formula; space group; system; method; remark; result
bare Rh(111); -; Mo atom (bonded to 2 O and 2 Cl, and to Rh of the surface) of intact adsorbed MoO2Cl2, coverage 1.01 per nm²; r²SCAN+rVV10; at best metastable, as a reacted form is lower; "length of the shortest molybdenum–oxygen bond 1.76 Å; longest Mo-O bond distance 1.77 Å; length of the shortest molybdenum–chlorine bond 2.31 Å; longest Mo-Cl bond distance 2.49 Å; adsorbate–substrate bond distance d(Mo–Rh) 2.63 Å; perpendicular height above the outermost heavy atom of the adsorbate-free substrate 2.3 Å"
V_O with added N near the a-SiO2/a-InGaZnO4 interface; -; 1.6 Å into the amorphous SiO2 from interface 1; HSE06 hybrid DFT; "one site in one model; not checked against measurements"; "energy change on passivation, atoms exchanged with N2 molecules, Fermi level at midgap of amorphous InGaZnO4 (negative if exothermic) 3.10 eV; reaction energy of passivation by NH3 with release of 3/2 H2, Fermi level at midgap of amorphous InGaZnO4 (negative = exothermic) 4.22 eV"
HfSiO4; I41/amd; N_O–V_O, charge +2, spin 1/2, about Cs symmetry, nucleus: Hf with 6 O at 2.04 to 2.32 Å and 1 N at 2.20 Å, 2.2 Å from the atom with the most spin; HSE06 hybrid DFT; -; "spin density integrated over the atom's Voronoi cell -0.007 electrons; s-orbital spin population in the atom's PAW sphere -0.001 electrons; p-orbital spin population in the atom's PAW sphere -0.001 electrons; Nd↑ − Nd↓ in the atom's PAW sphere -0.007 electrons"
adatom on Cu(111); -; reaction Cu* + CH3COOH(g) → Cu(CH3COO)* + 0.5 H2(g) at the added Cu atom (originally bonded to 3 Cu), 1.37 nm² cell; rev-vdW-DF2//r²SCAN+rVV10; not checked against measurements; ΔE_uptake of the ligand -0.88 eV
the gas-phase reaction Fe(CO)4(PMe3) → Fe(CO)3(PMe3) + CO; -; -; ωB97M(2)//PBE0-D3(BJ); "this method missed its lab check; far from the other functionals; a ground state's spin is unsure"; bond strength as the dissociation enthalpy at T = 298 K 295.2 kJ mol⁻¹
8-formula-unit SrTiO3 perovskite supercell with 4 Ca substituted for Sr; -; one quasi-random cell, (001) film clamped to the lattice of SrRuO3, space group Pm, pseudocubic axes a ≤ b; DFT-LDA; "not checked against measurements; the perovskite cell's tilts and polarity may come from its cation order; for one orientation of the dopants"; average inter-octahedral bond angle at the shared anions 159.8 deg
slab model of the orthorhombic Pca21 HfO2 (111) surface (free-standing, 5 cation layers); -; polar axis c, with 1 × (O replaced by N on the positive face and H⁺ added on the negative face) per 45 Å² cell; r²SCAN+rVV10; not checked against measurements; "mean bond length of oxygen with 2 cation neighbours on the negatively polarised face 2.00 Å; ⟨q_Bader⟩ of O bound to 2 cations at the P− face -1.28 e; mean bond length of oxygen with 3 cation neighbours on the negatively polarised face 2.14 Å; ⟨q_Bader⟩ of O bound to 3 cations at the P− face -1.33 e; mean bond length of oxygen with 4 cation neighbours on the negatively polarised face 2.17 Å; ⟨q_Bader⟩ of O bound to 4 cations at the P− face -1.33 e"
CH2NH(ads) → CH2(ads) + NH(ads) on Mo(111); -; -; r²SCAN+rVV10//rev-vdW-DF2; not checked against measurements; reaction energy with each species adsorbed separately -0.48 eV